Computed values

formula; symmetry; case; method; remark; result
Ba₂Co₃Sb₂O₂; I4/mmm, No. 139; -; rMS-RPBEl; doubtful; highest spin moment of any atom 1.759 Bohr magnetons
Y2Ru3Cu; R-3m; +2.4% biaxial strain in the (0001) plane; r²SCAN; -; lattice strain Δd/d0 of the (0001) planes -2.168 %